DFT results

formula; case; theory; remark; result
gas-phase oxygen transfer Mo(EtCp)2 + N2O → MoO(EtCp)2 + N2; -; transition-state theory with Eckart tunneling on ωB97M-V//ωB97X-D3(BJ); "this method missed its lab check on rates; in ωB97M-V at 300 °C it's limited by collisions, so only an upper bound; needs a change of spin, so may be far slower; another path, which needs no crossing of spins, may set the rate; overstated, as the saddle lies below the reactants; a far lower saddle may exist"; "log10 of the reaction probability per collision (100 °C, singlet path, high-pressure limit) 0.0; log10 of the reaction probability per collision (200 °C, singlet path, high-pressure limit) 0.0; log10 of the reaction probability per collision (300 °C, singlet path, high-pressure limit) -0.1; log10 of the reaction probability per collision (400 °C, singlet path, high-pressure limit) -0.3"
gas-phase protolysis WH2Cp2 + (CH3)3CNH2 → WH((CH3)3CNH)Cp2 + H2; -; transition-state theory with Eckart tunneling on ωB97M-V//ωB97X-D3(BJ); this method missed its lab check on rates; "log10 of the reaction probability per collision (100 °C, high-pressure limit) -43.7; log10 of the reaction probability per collision (200 °C, high-pressure limit) -35.8; log10 of the reaction probability per collision (300 °C, high-pressure limit) -30.6; log10 of the reaction probability per collision (400 °C, high-pressure limit) -26.9"
the gas-phase reaction HfCl4 + SiH3OSiOSiH3 → Hf(SiCl(OSiH3)2)Cl3; "second reactant: a molecular model of a twofold Si, which is a silylene; surface modeled: silica"; transition-state theory with Eckart tunneling on ωB97M-V//ωB97X-D3(BJ); "not checked against measurements; overstated, as the saddle lies below the reactants"; "log10 of the reaction probability per collision (100 °C, high-pressure limit) -1.4; log10 of the reaction probability per collision (200 °C, high-pressure limit) -2.3; log10 of the reaction probability per collision (300 °C, high-pressure limit) -2.9"
protonolysis reaction PtHCl(CO)2(g) + H2(g) → PtH2(CO)2(g) + HCl(g); -; transition-state theory with Eckart tunneling on ωB97M-V//ωB97X-D3(BJ); this method missed its lab check on rates; "log10 of the reaction probability per collision (100 °C, high-pressure limit) -21.3; log10 of the reaction probability per collision (200 °C, high-pressure limit) -17.5; log10 of the reaction probability per collision (300 °C, high-pressure limit) -15.0; log10 of the reaction probability per collision (400 °C, high-pressure limit) -13.3"
vapor-phase oxidative addition (OA) step W(CO)5 + HBr → WHBr(CO)5; -; transition-state theory with Eckart tunneling on ωB97M-V//ωB97X-D3(BJ); "this method missed its lab check on rates; in ωB97M-V at 300 °C it's limited by collisions, so only an upper bound; part of the path wasn't followed, so the barrier may be higher; overstated, as the saddle lies below the reactants; may be far slower at low pressure"; "log10 of the reaction probability per collision (100 °C, high-pressure limit) 0.0; log10 of the reaction probability per collision (200 °C, high-pressure limit) 0.0; log10 of the reaction probability per collision (300 °C, high-pressure limit) 0.0; log10 of the reaction probability per collision (400 °C, high-pressure limit) -0.1"
gas-phase oxidative addition Mo(EtCp)2 + CH3OH → MoH(CH3O)(EtCp)2; -; transition-state theory with Eckart tunneling on ωB97M-V//ωB97X-D3(BJ); "this method missed its lab check on rates; needs a change of spin, so may be far slower; another path, which needs no crossing of spins, may set the rate; may be far slower at low pressure"; "log10 of the reaction probability per collision (100 °C, singlet path, high-pressure limit) -14.3; log10 of the reaction probability per collision (200 °C, singlet path, high-pressure limit) -12.8; log10 of the reaction probability per collision (300 °C, singlet path, high-pressure limit) -11.7; log10 of the reaction probability per collision (400 °C, singlet path, high-pressure limit) -10.9"
gas-phase metathesis reaction Nb(N(CH3)2)5 + BH3 ⟶ NbH(N(CH3)2)4 + BH2N(CH3)2; -; transition-state theory with Eckart tunneling on ωB97M-V//ωB97X-D3(BJ); "not checked against measurements; in ωB97M-V at 300 °C it's limited by collisions, so only an upper bound; overstated, as the saddle lies below the reactants"; "log10 of the reaction probability per collision (100 °C, high-pressure limit) 0.0; log10 of the reaction probability per collision (200 °C, high-pressure limit) 0.0; log10 of the reaction probability per collision (300 °C, high-pressure limit) 0.0; log10 of the reaction probability per collision (400 °C, high-pressure limit) 0.0"
gas-phase protolysis MoCp2Cl2 + HI → MoCp2ClI + HCl; -; transition-state theory with Eckart tunneling on ωB97M-V//ωB97X-D3(BJ); "this method missed its lab check on rates; spin-contaminated"; "log10 of the reaction probability per collision (100 °C, high-pressure limit) -14.0; log10 of the reaction probability per collision (200 °C, high-pressure limit) -12.0; log10 of the reaction probability per collision (300 °C, high-pressure limit) -10.7; log10 of the reaction probability per collision (400 °C, high-pressure limit) -9.8"
gas-phase ligand exchange Ir(Me-amd)(CO)2 + SiH3N(CH3)2 → Ir(N(CH3)2)(CO)2 + SiH3N(C(CH3)(NCH3))(CH3); Me-amd: N,N'-dimethylacetamidinate; transition-state theory with Eckart tunneling on ωB97M-V//ωB97X-D3(BJ); "not checked against measurements; a far lower saddle may exist"; "log10 of the reaction probability per collision (100 °C, high-pressure limit) -17.0; log10 of the reaction probability per collision (200 °C, high-pressure limit) -15.1; log10 of the reaction probability per collision (300 °C, high-pressure limit) -13.7; log10 of the reaction probability per collision (400 °C, high-pressure limit) -12.8"
gas-phase oxidative addition Ir(hfac)(CO)2 + SiH2Cl2 → Ir(SiH2Cl)(hfac)Cl(CO)2; hfac: hexafluoroacetylacetonate; transition-state theory with Eckart tunneling on ωB97M-V//ωB97X-D3(BJ); "this method missed its lab check on rates; may be far slower at low pressure"; "log10 of the reaction probability per collision (100 °C, high-pressure limit) -17.9; log10 of the reaction probability per collision (200 °C, high-pressure limit) -15.4; log10 of the reaction probability per collision (300 °C, high-pressure limit) -13.7; log10 of the reaction probability per collision (400 °C, high-pressure limit) -12.5"
gas-phase oxygen transfer MoCp(CO)(NO) + N2O → MoOCp(CO)(NO) + N2; -; transition-state theory with Eckart tunneling on ωB97M-V//ωB97X-D3(BJ) (ωB97X-V for some structures); "this method missed its lab check on rates; overstated, as the saddle lies below the reactants; a far lower saddle may exist"; "log10 of the reaction probability per collision (100 °C, high-pressure limit) -4.9; log10 of the reaction probability per collision (200 °C, high-pressure limit) -4.9; log10 of the reaction probability per collision (300 °C, high-pressure limit) -4.8; log10 of the reaction probability per collision (400 °C, high-pressure limit) -4.8"
protonolysis reaction WF4I2(g) + HI(g) → WF3I3(g) + HF(g); -; transition-state theory with Eckart tunneling on ωB97M-V//ωB97X-D3(BJ); this method missed its lab check on rates; "log10 of the reaction probability per collision (100 °C, high-pressure limit) -19.9; log10 of the reaction probability per collision (200 °C, high-pressure limit) -16.5; log10 of the reaction probability per collision (300 °C, high-pressure limit) -14.2; log10 of the reaction probability per collision (400 °C, high-pressure limit) -12.6"
protonolysis reaction MoF6(g) + PH3(g) → Mo(PH2)F5(g) + HF(g); -; transition-state theory with Eckart tunneling on ωB97M-V//ωB97X-D3(BJ); this method missed its lab check on rates; "log10 of the reaction probability per collision (100 °C, high-pressure limit) -22.1; log10 of the reaction probability per collision (200 °C, high-pressure limit) -18.3; log10 of the reaction probability per collision (300 °C, high-pressure limit) -15.8; log10 of the reaction probability per collision (400 °C, high-pressure limit) -13.9"
the gas-phase ligand exchange W(CH3)F5 + Al(CH3)3 → W(CH3)2F4 + Al(CH3)2F; -; transition-state theory with Eckart tunneling on ωB97M-V//ωB97X-D3(BJ) (ωB97X-V for some structures); "not checked against measurements; in ωB97M-V at 300 °C it's limited by collisions, so only an upper bound; overstated, as the saddle lies below the reactants"; "log10 of the reaction probability per collision (100 °C, high-pressure limit) 0.0; log10 of the reaction probability per collision (200 °C, high-pressure limit) 0.0; log10 of the reaction probability per collision (300 °C, high-pressure limit) 0.0; log10 of the reaction probability per collision (400 °C, high-pressure limit) -0.2"
the gas-phase reaction Mo(cyclo[CH2CHCHCHCHCHCH])(CO)2 + Si(OH)2(OSiH3)2 → MoH(cyclo[CH2CHCHCHCHCHCH])(OSi(OH)(OSiH3)2)(CO)2; "second reactant: a molecular model of a geminal silanol; surface modeled: silica"; transition-state theory with Eckart tunneling on ωB97M-V//ωB97X-D3(BJ); "not checked against measurements; overstated, as the saddle lies below the reactants"; "log10 of the reaction probability per collision (100 °C, high-pressure limit) -6.3; log10 of the reaction probability per collision (200 °C, high-pressure limit) -6.6"
protonolysis reaction Ru(NH2)F4(g) + NH3(g) → Ru(NH2)2F3(g) + HF(g); -; transition-state theory with Eckart tunneling on ωB97M-V//ωB97X-D3(BJ); "this method missed its lab check on rates; overstated, as the saddle lies below the reactants"; "log10 of the reaction probability per collision (100 °C, high-pressure limit) -0.2; log10 of the reaction probability per collision (200 °C, high-pressure limit) -1.0; log10 of the reaction probability per collision (300 °C, high-pressure limit) -1.6; log10 of the reaction probability per collision (400 °C, high-pressure limit) -2.0"
the gas-phase insertion SiCl4 + GeH2 → GeH2ClSiCl3; -; transition-state theory with Eckart tunneling on ωB97M-V//ωB97X-D3(BJ); "this method missed its lab check on rates; may be far slower at low pressure"; "log10 of the reaction probability per collision (100 °C, high-pressure limit) -6.3; log10 of the reaction probability per collision (200 °C, high-pressure limit) -5.9; log10 of the reaction probability per collision (300 °C, high-pressure limit) -5.6; log10 of the reaction probability per collision (400 °C, high-pressure limit) -5.3"
gas-phase oxidative addition Ru(cymene) + H2S → RuH(cymene)(SH); cymene: p-cymene; transition-state theory with Eckart tunneling on ωB97M-V//ωB97X-D3(BJ) (ωB97X-V for some structures); "this method missed its lab check on rates; in ωB97M-V at 300 °C it's limited by collisions, so only an upper bound; needs a change of spin, so may be far slower; overstated, as the saddle lies below the reactants; may be far slower at low pressure"; "log10 of the reaction probability per collision (100 °C, triplet path, high-pressure limit) 0.0; log10 of the reaction probability per collision (200 °C, triplet path, high-pressure limit) 0.0; log10 of the reaction probability per collision (300 °C, triplet path, high-pressure limit) 0.0; log10 of the reaction probability per collision (400 °C, triplet path, high-pressure limit) 0.0"
the gas-phase ligand exchange Ni(CH2CHCH2)Cp + SiH2I2 → NiCpI + SiH2ICH2CHCH2; -; transition-state theory with Eckart tunneling on ωB97M-V//ωB97X-D3(BJ); "not checked against measurements; needs a change of spin, so may be far slower; another path, which needs no crossing of spins, may set the rate"; "log10 of the reaction probability per collision (100 °C, triplet path, high-pressure limit) -16.2; log10 of the reaction probability per collision (200 °C, triplet path, high-pressure limit) -13.9; log10 of the reaction probability per collision (300 °C, triplet path, high-pressure limit) -12.3; log10 of the reaction probability per collision (400 °C, triplet path, high-pressure limit) -11.2"
gas-phase ligand transfer SiH2(CH3)N(CH3)2 + SiH4 → SiH3N(CH3)2 + SiH3CH3; -; transition-state theory with Eckart tunneling on ωB97M-V//ωB97X-D3(BJ); not checked against measurements; "log10 of the reaction probability per collision (100 °C, high-pressure limit) -42.0; log10 of the reaction probability per collision (200 °C, high-pressure limit) -34.2; log10 of the reaction probability per collision (300 °C, high-pressure limit) -29.1; log10 of the reaction probability per collision (400 °C, high-pressure limit) -25.5"
the gas-phase protolysis HfFI3 + HF → HfF2I2 + HI; -; transition-state theory with Eckart tunneling on ωB97M-V//ωB97X-D3(BJ); this method missed its lab check on rates; "log10 of the reaction probability per collision (100 °C, high-pressure limit) -3.5; log10 of the reaction probability per collision (200 °C, high-pressure limit) -3.5; log10 of the reaction probability per collision (300 °C, high-pressure limit) -3.5; log10 of the reaction probability per collision (400 °C, high-pressure limit) -3.4"
protonolysis reaction SiH2(CH3)2(g) + H2(g) → SiH3CH3(g) + CH4(g); -; transition-state theory with Eckart tunneling on ωB97M-V//ωB97X-D3(BJ); this method missed its lab check on rates; "log10 of the reaction probability per collision (100 °C, high-pressure limit) -44.1; log10 of the reaction probability per collision (200 °C, high-pressure limit) -35.8; log10 of the reaction probability per collision (300 °C, high-pressure limit) -30.2; log10 of the reaction probability per collision (400 °C, high-pressure limit) -26.2"
gas-phase reaction HfCp2Cl2 + cyclo[NHSiH2NHSiH2] → Hf(NHSiH2NHSiH2(cyclo[CHCHCHCHCH]))CpCl2; "second reactant: a molecular model of a silazane ring of two Si; surface modeled: silicon nitride"; transition-state theory with Eckart tunneling on ωB97M-V//ωB97X-D3(BJ); "not checked against measurements; another of the model's groups binds in the highest saddle, which may lie too low; a structure keeps a stray imaginary mode; part of the path wasn't followed, so the barrier may be higher"; "log10 of the reaction probability per collision (100 °C, high-pressure limit) -18.4; log10 of the reaction probability per collision (200 °C, high-pressure limit) -16.0; log10 of the reaction probability per collision (300 °C, high-pressure limit) -14.4; log10 of the reaction probability per collision (400 °C, high-pressure limit) -13.3"
vapor-phase conversion of MoO2F2 and SiH2I2 into MoO2FI and SiH2FI by exchange of ligands; -; transition-state theory with Eckart tunneling on ωB97M-V//ωB97X-D3(BJ); not checked against measurements; "log10 of the reaction probability per collision (100 °C, high-pressure limit) -11.5; log10 of the reaction probability per collision (200 °C, high-pressure limit) -10.3; log10 of the reaction probability per collision (300 °C, high-pressure limit) -9.5; log10 of the reaction probability per collision (400 °C, high-pressure limit) -8.9"